First-principles data

We ran MACE-MPA-0 (machine-learned potential) on Co2NiGa3 (P4/mmm) (biaxial ε∥ = -0.5%, (001) plane) (remark: doubtful: it relaxed to a cell whose proportions differ from the given one's by over 8%) and found that its energy relative to the unstrained cell is 0.286 meV/atom and its mean in-plane stress, positive in tension is -0.745 GPa.